Computed values

When Y2Co3Ge4 (space group Cmce) is calculated with DFT (r2SCAN), the electric field gradient V_zz at Y is -3.90 ×10²¹ V/m² and the asymmetry parameter η of the Y EFG tensor is 0.59.
We ran DFT (r2SCAN) on Al2Pt9W (space group P4/mmm, #123) and found that its average Bader volume of W is 12.4 Å³, its average Bader volume of Pt is 17.3 Å³ and its average Bader volume of Al is 5.5 Å³.